Simulation summary

OsScBa2O6 (Fm-3m) by r2SCAN -> mass that the first step takes up as CO2 10.9 %
OsGdSr2O6 (C2/m) by a search for the first reaction (r2SCAN), in part estimated by learned potentials -> mass that the first step takes up as CO2 11.1 %